Computed values

In vacancy near the interface of pseudomorphic In0.5Ga0.5As on InP(001), 6.7-Å depth into InP relative to interface 1, bonded to 4 P atoms / HSE06 (remark: one site in one model; one charge is only metastable; the defect moves or rebonds away from this site; this method missed its lab check; includes rebonding) / mass-weighted distortion ΔQ (+1/-3) 18.0 amu^½ Å
one Nb-for-Si substitution 1.5 Å deep in IrSi(011) with Si termination, b < a < c setting / BEEF-vdW on rescaled rev-vdW-DF2 geometries (remark: the same calculation in rev-vdW-DF2 missed its lab check on pure metals; a whole plane shifted sideways, so it may depend on the slab's size; reference state: a whole plane shifted sideways, so it may depend on the slab's size) / E_segr from a like site at 4.5 Å depth to this site (negative if exothermic) 0.02 eV
Ba-substituted polar orthorhombic Hf0.25Zr0.75O2 with Ba on 3.12% of cation sites and 1.56% of the O sites vacant to compensate it, fully relaxed at zero stress, one Zr24Hf7BaO63 special quasirandom structure, uniform switching path that exchanges the polar and spacer layers / r²SCAN+rVV10 (remark: this method missed its lab check; real films switch at far lower fields) / intrinsic coercive field from max. dE/dP along the path, forward switching 11.0 MV/cm / intrinsic coercive field from the maximum slope of the switching path, backward 9.6 MV/cm
initially clean Si(111)-(2×2) adatom–rest-atom surface after adsorption of 15.6 F atoms per nm², reaction HF(g) → F(surface) + 1/2 H2(g), cell area 1.53 nm² / r²SCAN+rVV10 (remark: this method missed its lab check on metals; a rebuilt layer, which a real surface needn't reach) / mean energy of reaction for building up this coverage from zero -1.65 eV
pristine GaAs (110) facet, Zr atom (bonded to 4 Cl, and to 2 As and Ga of the surface) of intact adsorbed ZrCl4, at a coverage of 0.74/nm² / PBEsol ΔSCF on r²SCAN+rVV10 geometries (remark: not checked against measurements; less sure, as electrons probably drifted into a level that the hole pulls down; less sure for a transition metal in a compound) / Zr 3d5/2 BE shift from Zr with 4 bonded Cl neighbors in ZrCl4 vapor -2.34 eV
amorphous indium zinc oxide with an atomic In:Zn ratio of 1:1, Zn atom (bonded to 4 O; 3.99 Å from the defect) at an O vacancy (charge +2; the missing O was bonded to 4 In; nearest metals In at 2.6 Å, In at 2.7 Å, In at 2.7 Å, In at 2.8 Å and Zn at 3.4 Å) / HSE06 on r²SCAN geometries (remark: such values missed their lab check; a learned potential made the glass; includes a lasting rearrangement of the glass; the sign means little, as η is near 1) / C_Q (e²qQ/h) of ⁶⁷Zn 19.7 MHz
hexagonal BN, defect pair of boron on the nitrogen site and a magnesium substitutional on boron (BN–MgB), at the measured lattice, charge 0, spin 1/2, about C1 symmetry, nucleus: N with 3 B at 1.41 to 1.46 Å, 2.67 Å from the atom with the most spin / r²SCAN on HSE06 geometries (remark: in a test radical the isotropic part was over 25% off the all-electron value) / ¹⁴N isotropic hyperfine coupling constant 1.91 MHz / axial part b of the ¹⁴N hyperfine interaction (A∥ = a_iso + 2b) 1.71 MHz
zircon-type HfSiO4, defect pair of a boron substitutional on silicon and hydrogen in an interstitial position (B_Si–H_i), charge -1, spin 1/2, about C1 symmetry, nucleus: O with 1 B at 1.44 Å and 2 Hf at 2.12 to 2.26 Å, 1.44 Å from the atom with the most spin / HSE06 (remark: this charge is never the stable one) / oxygen-17 hyperfine interaction tensor eigenvalue closest to zero -33.0 MHz / principal component of A(¹⁷O) with the second-largest magnitude -33.5 MHz / ¹⁷O principal hyperfine coupling constant (largest in magnitude) -52.2 MHz / core-polarisation term of the isotropic ¹⁷O HFCC 3.49 MHz